First-principles data

compound & symmetry & case & theory & remark & result \\
\hline
O-vacancy defect near the interface between Al2O3 and GaN(0001) & - & 4.7 Å into the amorphous Al2O3 from interface 2, the N face, (000-1), of GaN against Al2O3, total charge +1, reaction: H in the O vacancy → the vacancy + H on a nearby anion & r²SCAN & one path at one site in one model; not checked against measurements & forward barrier 3.23 eV; reverse barrier 0.23 eV; reaction energy (final less initial state) 3.00 eV \\
sinoite (Si2N2O) & - & V(N) defect, charge +1, atom: N with 3 Si at 1.70 to 1.75 Å, 2.7 Å from the defect & r2SCAN ΔSCF & such values missed their lab check & core-level N 1s binding-energy shift (relative to the perfect crystal) 0.84 eV; initial-state part of the N 1s shift (relative to the perfect crystal) 1.06 eV; final-state (screening) part of the N 1s shift (relative to the perfect crystal) -0.22 eV \\
clean RuAl(110) & - & C atom (bonded to 3 F and C) of intact adsorbed CF3COOH, coverage = 1.00/nm2 & RPBE ΔSCF on r2SCAN+rVV10 geometries & its lab check passed, but had no case like this & core-level C 1s binding energy (from the Fermi level, calibrated to one measured line) 291.48 eV \\
α-cristobalite SiO2(101) with 4.9 × 10¹⁴ F atoms/cm² & - & recoil ejection of O from the surface, O sitting 1.42 Å below the top atom, 2-fold coordinated to substrate Si, one run after a 11.92 eV kick straight out along the normal, lateral cell area 1.63 nm², 0 K & r2SCAN molecular dynamics & - & gain in potential energy (at 4.61 fs) 1.92 eV; gain in potential energy (at 10.01 fs) 5.60 eV; gain in potential energy (at 17.61 fs) 8.39 eV; gain in potential energy (at 26.79 fs) 9.32 eV; gain in potential energy (at 41.49 fs) 10.19 eV; gain in potential energy (at 62.49 fs) 10.59 eV \\
gas-phase reaction e + BF2(NH2) → BF(NH2) + F⁺ + 2e & - & - & ωB97M-V//ωB97X-D3(BJ) & not checked against measurements & thermochemical threshold energy at 0 K 24.78 eV \\
the reaction HCl* → Cl* + H* on Mo(110) precovered with 10.7 O per nm² & - & 1.12 nm² cell & rev-vdW-DF2 & this method missed its lab check on clean surfaces' barriers; the layer has a lower arrangement that the search missed; any barrier to entering the layer is left out; the saddle is mainly another motion than the bond's breaking & energy of the transition state relative to the gas-phase reactant -0.19 eV \\
adsorbed HCOOH on a bare monoclinic HfO2 (-111) surface & - & molecular adsorption, coverage 0.76 nm⁻² & r2SCAN+rVV10 & at best metastable, as a reacted form is lower in r2SCAN+rVV10 & adsorption energy (negative if bound) -1.74 eV \\
(Li, Nb)-codoped w-GaN with Li on 12.5% and Nb on 12.5% of cation sites & - & stress-free, Ga36Li6Nb6N48 SQS supercell, one configuration & r2SCAN+rVV10 & the gap is narrow, which makes responses unsure & mean Born effective charge of Ga (perpendicular to c) 2.74 e; mean Born effective charge of Ga (along c) 2.88 e; mean Born effective charge of Nb (perpendicular to c) 4.20 e; mean Born effective charge of Nb (along c) 5.12 e; mean Born effective charge of Li (perpendicular to c) 0.94 e; mean Born effective charge of Li (along c) 1.01 e \\
Lu2Zn17 & R-3m & r2SCAN structure & LAK & - & ballistic conductance per area (across the (0001) plane) 0.382 ×10¹⁵ S/m²; ballistic conductance per area (across the (10-10) plane) 0.377 ×10¹⁵ S/m²; ballistic conductance per area (across the (11-20) plane) 0.373 ×10¹⁵ S/m²; ballistic conductance per area (across the (10-11) plane) 0.383 ×10¹⁵ S/m² \\
amorphous phase of In-Ga-Zn-O with 3:1:1 cation stoichiometry & - & O atom (bonded to 4 In; 3.58 Å from the defect) at an O vacancy holding one H (charge +1; as H on metal; the missing O was bonded to 2 In and 2 Zn; nearest metals Zn at 2.0 Å, In at 2.1 Å, In at 2.4 Å, Zn at 2.6 Å and Zn at 3.1 Å) & r²SCAN & such values missed their lab check; a learned potential made the glass & quadrupole coupling C_Q of ¹⁷O 1.85 MHz; field-gradient asymmetry η 0.38 \\
antipolar Pbca phase of ZrO2 with 3.12% Ti substitution on the cation sublattice & - & stress-free, Zr31TiO64 SQS supercell, one configuration & HSE06 on r2SCAN+rVV10 geometries & not checked against measurements & energy relative to the polar Pca21 phase -5.0 meV per formula unit \\
the reaction Ru(Me-amd)2(CO)2* + H* → Ru(Me-amd)(CO)2* + HMe-amd* on Ru/Si-terminated CsCl-type RuSi(110) & - & HMe-amd: N,N'-dimethylacetamidine, Me-amd: N,N'-dimethylacetamidinate & rev-vdW-DF2 & the saddle is only one stage's, and another may be higher; DFT didn't follow the whole path & Ru-N distance in the transition state (breaking bond) 2.09 Å; N-H distance in the transition state (forming bond) 1.57 Å; magnitude of the transition state's imaginary frequency (rigid slab) 753 cm-1; net Bader charge on the adsorbate in the transition state 0.24 e; zero-point correction to the forward barrier 0.01 eV \\
dissociation of adsorbed Ta(CH3)3 to adsorbed Ta(CH3)2 and CH3 on N-terminated ε-TaN(10-11) & - & - & rev-vdW-DF2 & this method puts whole depositions too far uphill & reaction energy (each species adsorbed separately) -0.39 eV \\
sulfur–calcium neutral-atom pair in isolation & - & unrestricted formalism, lowest electronic state obtained & scalar-relativistic r2SCAN & - & expectation value of S² (1.6 Å apart) 0.00; expectation value of S² (1.8 Å apart) 0.00; expectation value of S² (2 Å apart) 0.00 \\
InGaZnO4 in a low-density amorphous state at 5.53 g/cm³ & - & O atom (bonded to 2 Ga and 1 Zn; 3.81 Å from the defect) at an O vacancy (charge +2; the missing O was bonded to 1 Ga and 2 Zn; nearest metals Zn at 2.2 Å, Ga at 2.3 Å, Zn at 2.5 Å, Zn at 3.1 Å and Ga at 3.7 Å) & r²SCAN & such values missed their lab check; a learned potential made the glass & quadrupole coupling C_Q of ¹⁷O 5.04 MHz; field-gradient asymmetry η 0.48 \\
amorphous SiBCN with 8% H (modelled as Si28B24N54C8H10) & - & reaction B-N + H2O → B-OH + H-N of one molecule with one B-N bond, at one 1.45 Å bond picked for a low transition state, with the attacked B bonded to 3 N, and the leaving N to 1 H and 2 B at angles of 104° and 118° to the bond & r2SCAN on r2SCAN+rVV10 geometries & barely checked against measurements; the glass is a bond-switching model; this glass's gap and easiest reactions may be those of defects; probably about 0.2 eV too low, to judge by coupled cluster on molecules; the attacked bond doesn't fully break & transition-state energy (relative to the free gas and the empty glass) -0.05 eV \\
Si0.5Ge0.5(100)-(2×1):Cl (one Cl per dimer atom) & - & etch step (*Si)GeCl3 → *SiCl + GeCl2(g) (GeCl2 leaving; once the site has reacted with 2 HCl), initial-state bond distances at the Ge site: 2.15, 2.16 and 2.16 Å to Cl, 2.45 Å to Si, with two of these bonds (2.16, 2.45 Å) breaking, surface cell of 1.22 nm² & RPBE//r2SCAN+rVV10 & r2SCAN+rVV10 missed its lab check on barriers; includes the strain of a crowded layer; may include the relief of strain in an etched pit; one random arrangement of the alloy & reverse barrier (from the adsorbed products) 1.65 eV \\
amorphous phase of In-Ga-Zn-O with 2:1:2 cation stoichiometry & - & In atom (bonded to 6 O; 3.77 Å from the defect) at an O vacancy holding two H (charge +2; as one H on metal and a hydroxyl; the missing O was bonded to 2 In, 1 Ga and 1 Zn; nearest metals Zn at 1.9 Å, In at 2.2 Å, Ga at 2.4 Å, In at 2.6 Å and Zn at 3.2 Å) & LAK on r2SCAN geometries & such values missed their lab check, which had only other elements; a learned potential made the glass; the sign means little, as η is near 1 & quadrupole coupling C_Q of ¹¹⁵In -279 MHz \\
amorphous phase of In-Ga-Zn-O with 1:3:6 cation stoichiometry & - & O atom (neighbours Ga at 1.80 Å (which has 3 O), Ga at 1.85 Å (3 O), Zn at 2.03 Å (4 O); 2.58 Å from the defect) at an O vacancy holding one H (charge -1; as H on metal; the missing O was bonded to 1 Ga and 3 Zn; nearest metals Ga at 1.8 Å, Zn at 1.9 Å, Zn at 2.2 Å, Zn at 2.6 Å and Zn at 3.3 Å) & HSE06 ΔSCF on r2SCAN geometries & not checked against measurements; a learned potential made the glass; metals trap two of the electrons, and in HSE06 such forms are almost never as stable as charge +1; without the cell's charged background, about 0.2 eV higher per unit of positive charge & core-level O 1s binding-energy shift (relative to its element's mean in the defect-free film) 0.20 eV \\
the Σ57 (558)[1-10] symmetric tilt grain boundary in bcc W & - & - & r²SCAN & - & shortest W-W distance 2.47 Å \\
B-O bond breaking by aqueous HF etchant in a B(OH)2-OSi(OH)3 cluster model of BSG (borosilicate glass) & - & associative pathway, 3 additional explicit waters, etchant concentration 1 mol/L & ωB97M-V/C-PCM//B3LYP-D4 & this method missed its lab check & Gibbs energy barrier at 25 °C (largest rise from the reactants or any minimum reached first) 50.1 kJ/mol; log10 of the Eyring rate per bond in s⁻¹ (25 °C, 1 mol/L of etchant) 4.0 \\
gas-phase reaction Si(NMe2)3(dmae) → Si(NMe2)3 + dmae & - & dmae: 2-dimethylaminoethoxo & PBE0-D3(BJ) & - & Si-O distance to the leaving ligand in the reactant 1.646 Å; Si-N distance to the leaving ligand in the reactant 3.882 Å; total Wiberg-Mayer bond order to the leaving ligand 0.73; relaxed force constant of the bond that breaks 433 N/m; Bader charge on the leaving ligand in the reactant -0.83 e; electronic dissociation energy to unrelaxed fragments 515 kJ/mol \\
AlN(0001) with 0.75 ML NH2 + 0.25 ML NH3 on the surface Al atoms & - & reaction N-H* + Ru(tmm)(CO)3 → N-Ru(CO)3(tmm·H)* (with one of the surface's NH2 pulled off it and onto the Ru in the product's settled form, so that the unit has no bond to the surface; Ru(tmm)(CO)3 = tricarbonyl(trimethylenemethane)ruthenium), lateral cell area 1.00 nm², under 10 Pa of gas & transition-state theory on optB88-vdW//r2SCAN+rVV10 & r2SCAN+rVV10 missed its lab check on sticking probabilities; a lower path may exist; a product has no bond to the surface, and might desorb; other bonds change too; the polar slab has an unscreened field; the product can fall back, so it assumes a further step that takes 1 s; with estimated vibrations & log10 of the net rate per site in s⁻¹, ignoring competing reactions (150 °C) -26.8; log10 of the net rate per site in s⁻¹, ignoring competing reactions (250 °C) -24.1; log10 of the net rate per site in s⁻¹, ignoring competing reactions (350 °C) -22.3; log10 of the net rate per site in s⁻¹, ignoring competing reactions (450 °C) -20.9 \\
clean W(110) vs. amorphous SiO2 with 4.1 OH/nm² & - & initial uptake of tricarbonyl(trimethylenemethane)ruthenium with no inhibitor, 10 Pa precursor partial pressure & transition-state theory on rev-vdW-DF2//r2SCAN+rVV10 (no better than guessing on published processes) & this method missed its lab check on sticking probabilities; first steps on ideal surfaces, not a film's selectivity; one patch of a glass that a learned potential made; the limits are for a further step that takes 1 s or no time; the reference surface relaxed to a lower form; the slab has a lower form; this approach missed its lab check on selectivity; uptake on W(110) may be too high & lower limit of log10 of the uptake rate on W(110) over that on SiO2 (250 °C) 7.9; lower limit of log10 of the uptake rate on W(110) over that on SiO2 (350 °C) 7.5; upper limit of log10 of the uptake rate on W(110) over that on SiO2 (250 °C) 10.3; upper limit of log10 of the uptake rate on W(110) over that on SiO2 (350 °C) 11.6 \\
B4C & Cm, monoclinic & Cr(i) defect, under the most favourable growth conditions for the dopant, Δμ_Cr = -0.74 eV relative to the elemental phase & r2SCAN with HSE06 band edges & a lower state may be missing; an unsure finite-size correction; not checked against measurements & formation energy with Fermi level at valence band top (charge +3) 2.44 eV; formation energy with Fermi level at valence band top (charge +2) 2.68 eV; formation energy with Fermi level at valence band top (charge -4) 20.14 eV \\
adsorbed CH2CHCH on Pt(111) & - & - & optB88-vdW//rev-vdW-DF2 & the same calculation in rev-vdW-DF2 missed its lab check & formation energy (against CH4(g) and H2(g)) 2.30 eV \\
Al2O3 & R-3c & corundum-type structure, in biaxial tension in (11-20), equal strains in the plane, free along its normal & r²SCAN & - & strain energy (at 0.8% biaxial strain) 1.8 meV/atom; strain energy (at 2% biaxial strain) 11.0 meV/atom; strain energy (at 4% biaxial strain) 41.9 meV/atom; strain energy (at 6% biaxial strain) 89.3 meV/atom; strain energy (at 8% biaxial strain) 149.6 meV/atom \\
amorphous In-Ga-Zn oxide (In:Ga:Zn = 3:1:2) & - & interstitial H (charge -1; with two electrons trapped on metals) & r²SCAN & not checked against measurements; a learned potential made the glass; without the cell's charged background, about 0.2 eV higher per unit of positive charge; with the core hole its sign may differ; most sites may ionize in a larger cell; some sites aren't minima in HSE06; some sites include a lasting rearrangement of the glass; most sites are probably less stable than at charge +1 & initial-state O 1s binding-energy shift (averaged over the O other than a hydroxyl's within 4 Å of the defect, relative to the same atoms without it, mean over 20 sites) -0.02 eV; initial-state O 1s binding-energy shift (averaged over the O other than a hydroxyl's within 4 Å of the defect, relative to the same atoms without it, lowest of 20 sites) -0.35 eV; initial-state O 1s binding-energy shift (averaged over the O other than a hydroxyl's within 4 Å of the defect, relative to the same atoms without it, highest of 20 sites) 0.27 eV \\
Ru(0001) with a quarter monolayer of atomic oxygen adsorbed at hcp hollows in a (2×2) arrangement & - & surface Ru atom (bonded to 9 Ru, and to O of the adsorbate; 1.2 Å below the adsorbate-free surface's top heavy atom) beside intact adsorbed MeSO3H, coverage = 0.99/nm2 & r2SCAN on r2SCAN+rVV10 geometries & at best metastable, as a reacted form is lower & Bader charge of Ru (ground state) 0.17 e; Bader charge of Ru (with the core hole, counting its charge) -0.12 e \\
B-substituted wurtzite GaN (4.17% cation-site substitution) & - & ε = +3% (biaxial), (0001) film, Ga46B2N48 SQS supercell, collective wurtzite-to-wurtzite inversion via the layered-hexagonal geometry & PBEsol & not checked against measurements & switching barrier 402.8 meV per formula unit; energy of the reversed state relative to the start, with the dopants left in place 0.0 meV per formula unit \\
TiO2 in the anatase structure with Ti-site substitution of 1 Te per 16 f.u. & - & SG C2, stress = 0 & r2SCAN+rVV10 & not checked against measurements; functionals give different space groups & share of O in the valence band edge 0.61; share of Te in the valence band edge 0.23; share of Ti in the valence band edge 0.16; share of Ti in the conduction band edge 0.98 \\
reaction Mo((CH3)3CN)2(N(CH3)2)2(g) + 2 SiH3CH3(g) → MoSi2(s) + 2 CH3C(CH2)CH3(g) + 2 CH3NCH2(g) + 2 HCN(g) + 7 H2(g) & - & - & ωB97M(2) with measured sublimation enthalpies and rev-vdW-DF2's formation energy of the solid & the same calculation in ωB97M-V missed its lab check & reaction enthalpy at 298 K 4.82 eV \\